Simulation summary

GGA-PBEsol predicts that the (110) Fe2AlSi surface in P4/mmm (film thickness 15.7 Å) has a surface energy per unit area of 2.5 J m-2.
GGA-PBEsol gives the (100) uranium oxysulfide surface in P4/nmm (film thickness 3.7 Å) a surface energy per unit area of 0.6 J m-2.